monoclinic ordered GaSe0.5S0.5 (P2/m, monoclinic), 2D slab, 1L; r2SCAN+D4; me*: 0.22 m_0
hexagonal nickel zinc germanide Ni6Zn2Ge (P-62m, hexagonal), point defect O(i)^0, 27-atom supercell, referenced to the pure elements; r2SCAN+rVV10 (remark: doubtful: it includes the strain energy of another functional's geometry); defect formation enthalpy ΔHf: 0.09 eV
tetragonal ordered In0.25Ga0.25Al0.5N (P-42c, tetragonal), point defect O(N), substituted fraction x = 1/16; HSE06; calculated widest band gap in the vicinity of the Fermi level: 2.791 eV; calculated ε(lowest unoccupied) − ε(highest occupied): 0.000 eV
tetragonal IrSn4 intermetallic (P4/nbm, tetragonal); PET-OMAD-S (machine-learned potential); shear modulus (VRH average): 34.46 GPa; aggregate Young's modulus Y (VRH): 90.19 GPa; C11: 132.6 GPa; C12: 55.31 GPa; C13: 56.15 GPa; C33: 109.6 GPa
La4InTe3 (I4/mmm), neutral In interstitial, 32-atom cell; HSE12s; density of states within about 0.4 eV of the Fermi energy: 0.397 states/eV per atom
TaIr5 (Cmmm), (100) surface, 5.8 Å film; MACE-MPA-0 (machine-learned potential); surface formation energy: 2.95 J m-2
orthorhombic strontium bismuth oxide Sr2Bi2O5 (Pnma, orthorhombic), point defect Ti(Bi) (site 2 of 2), substituted fraction x = 1/8; PBEsol; total magnetization of the cell: 1 Bohr magnetons; maximum spin magnetic moment on a single atom: 0.283 Bohr magnetons
tetragonal K3OBr(100) slab (P4/mbm, tetragonal), 10.9 Å thick; PBEsol; ionization potential (IP): 1.68 eV
tetragonal ScZnGa5 intermetallic (P4/mmm, tetragonal), point defect Vac(Ga)^0 (12-fold site), 28-atom supercell, referenced to the pure elements; SevenNet-l3i5 (machine-learned potential); defect formation enthalpy ΔHf: 0.50 eV
Y3Rh2Au3 intermetallic, thin film exposing the (10-10) face, approximately 12 Å thick, indexed in the ordered unit cell, with Co on the outermost Rh sites; PBEsol; workfunction: 3.47 eV
tetragonal Pd4Bi3 intermetallic (I4/mmm, tetragonal), (101) facet, 3.5 Å thick; HSE06 (remark: doubtful: it includes the strain energy of another functional's geometry); surface formation energy: 0.70 J m-2
tetragonal IrAu2Zn5 intermetallic (I4/mmm, tetragonal); r2SCAN+SOC (remark: doubtful: it includes the strain energy of another functional's geometry); formation enthalpy: -0.22 eV atom⁻¹